bixbyite Gd2O3, temperature: 300 by r2SCAN => four-phonon (4ph) share of scattering among the phonons responsible for heat transport at 300 K from the Peierls–Boltzmann equation in r2SCAN 2.5 %